formula & space group & theory & plasma frequency along the a axis [eV] & ħω_p,c [eV] \\
\hline
TiAl3-type InPd3 & I4/mmm, no. 139 & DFT-r2SCAN & 5.6 & 6.5 \\
Al4Ga2AgLa & P4/mmm, no. 123 & DFT-r2SCAN & 4.1 & 3.2 \\